Simulation summary

Task: estimate the rMS-RPBEl result for Sb substituting for V in 1T-VSe2 (P-3m1) (1 in 9).
Answer: electronic density of states near the Fermi level (within about 0.4 eV) 0.417 states/eV per atom, spin polarisation near the Fermi level 49.54 %, net spin magnetic moment per cell 9.194 Bohr magnetons and maximum local spin moment 1.739 Bohr magnetons